Simulation summary

BaAg$_2$InSn (Imm2) by SG4 (remark: doubtful: it includes the strain energy of another functional's geometry) → formation enthalpy -0.4 eV/atom
Ti4SnC2Se (P-6m2) by vdW-DF3-opt2 (remark: doubtful: it includes the strain energy of another functional's geometry) → formation enthalpy -1.0 eV/atom
RbNbI$_5$Cl (P1) by GGA-PBEsol → formation enthalpy -1.0 eV/atom
LaRhSi$_2$ (P2$_1$/m) by GGA-PBEsol → formation enthalpy -1.0 eV/atom
Pb$_4$GeTe$_5$ (I4) by HSE06 → formation enthalpy -0.4 eV/atom
HfTiZrNi$_4$Si$_4$ (Imm2) by PET-OMat-S (machine-learned potential) → formation enthalpy -0.8 eV/atom
Sc$_2$NiPtSe$_7$ (Imma) by LDA (remark: doubtful: it includes the strain energy of another functional's geometry) → formation enthalpy -0.9 eV/atom
Ta$_5$S$_8$ (C2/m), two-dimensional crystal, 1-layer slab by rev-vdW-DF2 → formation enthalpy -1.2 eV/atom
Mg3Au2In (P4/mmm) by HSE06 (remark: doubtful: it includes the strain energy of another functional's geometry) → formation enthalpy -0.4 eV/atom
VRh$_2$ (Pnma) by r²SCAN → formation enthalpy -0.4 eV/atom
Hf2Zr3S7Se3 (Cm), sheet, 1 layer by rVV10 → formation enthalpy -1.5 eV/atom
Hf2MnRh (P4/mmm) by optB88-vdW (remark: doubtful: it includes the strain energy of another functional's geometry) → formation enthalpy -0.6 eV/atom
Hf$_3$Ta$_4$C$_7$ (R$\bar{3}$m) by r2SCAN+SOC (remark: doubtful: it includes the strain energy of another functional's geometry) → formation enthalpy -0.9 eV/atom
Ta$_2$TiNi$_3$Al$_{18}$ (C2) by GGA-PBEsol → formation enthalpy -0.3 eV/atom
MgMn2Zn3Se6 (P-62m) by r²SCAN → formation enthalpy -0.8 eV/atom
PtAgCu$_2$ (P4/mmm) by rev-vdW-DF2 (remark: doubtful: it includes the strain energy of another functional's geometry) → formation enthalpy 0.0 eV/atom